{"compound": "CuRuFeAl", "space_group": "No. 216", "method": "MACE-MPA-0 (machine-learned potential)", "remark": "without LO-TO splitting", "highest-frequency Γ mode without LO–TO splitting [cm⁻¹]": 319}
{"compound": "MgHg2Zn3Te6", "space_group": "No. 25", "system": "under 4 GPa pressure", "method": "HLE17", "harmonic mean of the directional hole effective masses [m0]": 0.281}